First-principles data

Q: What does PBE+D3(BJ) give for W₂Se (P4/nmm) (on the lattice of Ta2Se)?
A: The density of states within about 0.2 eV of the Fermi level is 0.867 states/eV per atom.

Task: estimate the WC result for ordered Ge₀.₅Sn₀.₅O₂ (P4̄m2) (on the lattice of HfSnO4) (remark: doubtful: the gap is so narrow that the bands may be crossed or inverted).
Answer: calculated band gap 0.14 eV

Q: What does DFT (r2SCAN) give for Cs-I (-1.6% uniaxial strain along [001])?
A: The density is 1.797 g/cm³, the mean distance to the nearest neighbour is 5.424 Å, the shortest distance from Cs to its first shell of neighbours is 5.424 Å and the longest distance from Cs to its first shell of neighbours is 5.424 Å.
In experiments on unstrained Cs (bcc, Im-3m), the density is 1.9 g/cm³ (293 K).

Task: estimate the DFT (PBEsol) result for Al₃Sc₂YN₆ (P3m1).
Answer: density 4.640 g/cm³, mean distance to the nearest neighbour 2.146 Å, lattice constant a 3.078 Å, lattice constant c 15.00 Å and mean distance from the Al site to its 6 nearest neighbours 2.108 Å

Q: What does PET-OMAD-S+D3(BJ) (machine-learned potential) give for InAuCl₄ (C2/m) (remark: without LO-TO splitting)?
A: The highest zone-center phonon is 276 cm-1.

Task: estimate the MACE-MPA-0+D3(BJ) (machine-learned potential) result for ordered AlTe₀.₂₅Se₀.₅S₀.₂₅ (P31m).
Answer: shear modulus (Hill average) 16.17 GPa, Young's modulus (Hill average) 41.24 GPa, highest zone-centre vibration of the computed cell 420.7 cm⁻¹ and energy relative to the P3m1 order -27.04 meV/atom

Task: estimate the Tersoff (force field) result for diamond cubic Si.
Answer: shear modulus (Hill average) 57.13 GPa, Young's modulus (Hill average) 143.8 GPa, elastic constant C11 169.3 GPa, elastic constant C12 64.15 GPa, elastic constant C44 60.39 GPa and Poisson's ratio (Hill average) 0.258
In experiments on it, the shear modulus is 66.5 GPa, the Young's modulus is 165 GPa (single crystal, whisker), the C11 is 165.8 GPa (diamond cubic, single crystal, 298 K, p-type, 410 ohm cm), the C12 is 63.9 GPa (diamond, single crystal, pure), the C44 is 80 GPa (cubic) and the Poisson's ratio is 0.28 (diamond cubic, 300 K, (100) orientation).

Q: What does PET-OMat-S (machine-learned potential) give for kesterite ZnAg₂SiSe₄?
A: The formation energy is -0.39 eV/atom.

Q: What does HSE03 give for a 2D slab of ZrSSe?
A: The calculated smallest direct gap is 1.857 eV.

Q: What does PET-OMat-S (machine-learned potential) give for InSc₂BiN₄ (P4/mmm) (-1% biaxial strain in the (001) plane)?
A: The energy relative to the unstrained cell is 2.733 meV/atom and the mean in-plane stress, positive in tension is -3.302 GPa.

Q: What does PET-OMat-S (machine-learned potential) give for RuTiBa₂O₆ (P4/mmm) (+0.5% biaxial strain in the (100) plane)?
A: The volume is 13.2 Å³/atom.

Q: What does GLLB-SC give for Cd₆S₅Se (P3m1) (-0.8% biaxial strain in the (10-10) plane)?
A: The hole mass (harmonic mean over directions) is 0.475 m_e.

Task: estimate the PBE+D3(BJ) result for ordered Sn₀.₅Ge₀.₅S₀.₅Se₁.₅ (P3m1).
Answer: formation energy -0.28 eV/atom

Q: What does PBE+U give for FeCrMnO₄ (Imma)?
A: The lattice constant a is 6.068 Å, the lattice constant b is 6.105 Å and the lattice constant c is 8.619 Å.

Task: estimate the MACE-MPA-0 (machine-learned potential) result for CoWGe (P3₁12).
Answer: formation energy 0.11 eV/atom

Q: What does DFT-LDA give for YSc₃B₂N₆ (Cm) (-1% biaxial strain in the (100) plane)?
A: The hole mass (harmonic mean over directions) is 1.472 m_e.

Task: estimate the DFT (r2SCAN) result for TiSiO4 (P2) (+3% shear strain between [100] and [001]) (remark: doubtful).
Answer: hole mass (harmonic mean over directions) 2.789 m_e

Task: estimate the WC result for VTiSi₄ (P2₁/m) (remark: doubtful: it includes the strain energy of another functional's geometry).
Answer: formation energy -0.48 eV/atom

Task: estimate the DFT (PBEsol) result for ordered Ba₀.₅Sr₀.₅TiO₃ (P4mm) (on the lattice of SrPbTi2O6).
Answer: lowest optical phonon at the zone centre (negative if imaginary) 86.84 cm⁻¹, mean electronic relative permittivity 6.270 and long-wavelength refractive index (mean over directions) 2.504
Experiment gives Ba0.5Sr0.5TiO3 (alloy, Pm-3m) an electronic permittivity of 5.43 (298 K, square of refractive index, film deposited at 25% OMR, refractive index squared) and a refractive index of 2.45 (film, at 470 nm, 298 K).

Q: What does DFT (PBEsol) give for TiV2NbO8 (Pm)?
A: The calculated band gap is 0.00 eV.

Q: What does WC give for AlNiCoIr (F4̄3m)?
A: The volume is 12.1 Å³/atom.

Q: What does DFT (PBE) give for gamma′-Fe₄C (+2% biaxial strain in the (001) plane)?
A: The volume is 10.9 Å³/atom.

Q: What does DFT (PBEsol) give for a 2D slab of Ge₅SiP₆?
A: The hole mass (harmonic mean over directions) is 0.407 m_e.

Task: estimate the r2SCAN+D3(BJ) result for Bi₂Se (P3̄m1) (+1% biaxial strain in the (0001) plane).
Answer: volume 31.2 Å³/atom